1. Ra2LuSbO6 (space group Fm-3m): DFT-r2SCAN electron DOS effective mass 0.33 m₀, effective density of states in the conduction band at 300 K 4.9e+18 cm^-3, E_CB2 − E_CB1 1.89 eV, hole effective mass mh* 2.9 m₀, hole DOS mass mdh 13 m₀, NV (300 K) 1.2e+21 cm^-3